formula	symmetry	system	theory	remark	result
ordered MgS0.5Te0.5	R3m	neutral sulfur self-interstitial, 64-atom host supercell, chemical potentials taken from the elemental phases	LDA	doubtful: it includes the strain energy of another functional's geometry	energy of formation 0.00 eV
Ti6ZnAs2	P-62m	(10-10) surface, 5.9-Å-thick slab	MACE-MPA-0 (machine-learned potential)	-	specific surface energy 1.53 J/m^2
BeCdZnTe3	P3m1	-	PET-MAD-S 1.6 (machine-learned potential)	-	G_Hill 21.68 GPa; polycrystalline Young's modulus (Hill) 56.07 GPa; stiffness matrix element C11 74.04 GPa; stiffness matrix element C12 28.59 GPa; stiffness matrix element C13 27.06 GPa; stiffness matrix element C33 95.59 GPa
ordered Cd0.25Zn0.125Hg0.625S0.75Se0.25	P1	-	Stillinger-Weber (force field)	-	aggregate shear-wave velocity VS 1.991 km/s; Debye characteristic temperature from elastic data 226.8 K